First-principles data

At the PBEsol level, Ti2YN (space group P63/mmc) (on the lattice of Ti2InN) shows a calculated band gap of 0.00 eV.